DFT results

1. GaAgPt2 [I4/mmm, #139]: WC density of states within about 0.2 eV of the Fermi energy 0.260 states/eV per atom, mean Fermi velocity ⟨v_F⟩ 9.915 10⁵ m/s
2. ZnMn2Sc3 [P4/mmm, #123]: HSE06 density of states within about 0.2 eV of the Fermi energy 0.626 states/eV per atom, spin polarization near the Fermi level -13.18 %, maximum local spin moment 4.399 μ_B
3. Si4GeSn3 [Pmm2, #25]: PBEsol density of states within about 0.2 eV of the Fermi energy 0.048 states/eV per atom
4. CdAu2Zr3 [P4/mmm, #123], constrained to the Zr3Au2In lattice: LDA density of states within about 0.2 eV of the Fermi energy 1.060 states/eV per atom
5. TiCu3 [Fm-3m, #225]: LDA density of states within about 0.2 eV of the Fermi energy 0.722 states/eV per atom, mean Fermi velocity ⟨v_F⟩ 3.361 10⁵ m/s
6. AlCu2Ir [F-43m, #216]: LDA density of states within about 0.2 eV of the Fermi energy 0.344 states/eV per atom, mean Fermi velocity ⟨v_F⟩ 7.359 10⁵ m/s
7. W2Ru5Ir [Amm2]: LDA density of states within about 0.2 eV of the Fermi energy 0.860 states/eV per atom
8. Cu2AgSbTe4 [I-42m, #121], +1.5% biaxial (110) strain at constant perpendicular cell length: vdW-DF-cx density of states within about 0.2 eV of the Fermi energy 0.276 states/eV per atom
9. ZnIrTiY [F-43m, #216]: PBEsol density of states within about 0.2 eV of the Fermi energy 0.759 states/eV per atom, mean Fermi velocity ⟨v_F⟩ 2.911 10⁵ m/s, intraband plasma frequency ω_p (isotropic average) 3.417 eV, directionally averaged resistivity–mean free path product 13.46 10⁻¹⁶ Ω m²
10. Sn2Ti [I4/mmm, #139]: r2SCAN density of states within about 0.2 eV of the Fermi energy 1.006 states/eV per atom, mean Fermi velocity ⟨v_F⟩ 4.312 10⁵ m/s, intraband plasma frequency ω_p (isotropic average) 5.386 eV, free-carrier plasma energy in the ab plane 5.513 eV, c-axis Drude plasma frequency 5.122 eV, directionally averaged resistivity–mean free path product 9.306 10⁻¹⁶ Ω m²
11. Nb3Ta2TiC3 [R3, #146]: LDA density of states within about 0.2 eV of the Fermi energy 0.622 states/eV per atom
12. Ti2WNbSi4 [Pmm2, #25]: r2SCAN density of states within about 0.2 eV of the Fermi energy 0.488 states/eV per atom
13. Mn5Si [R32]: optB88-vdW (remark: doubtful: the cell isn't fully relaxed) density of states within about 0.2 eV of the Fermi energy 1.442 states/eV per atom, spin polarization near the Fermi level 17.90 %, maximum local spin moment 0.646 μ_B
14. RhRuP [F-43m, #216]: AM05 density of states within about 0.2 eV of the Fermi energy 0.988 states/eV per atom, mean Fermi velocity ⟨v_F⟩ 4.640 10⁵ m/s
15. Cu2Si [P4/nmm, #129]: LDA density of states within about 0.2 eV of the Fermi energy 0.323 states/eV per atom
16. SrMg2Cu [R3m]: r2SCAN+SOC density of states within about 0.2 eV of the Fermi energy 0.629 states/eV per atom, mean Fermi velocity ⟨v_F⟩ 5.863 10⁵ m/s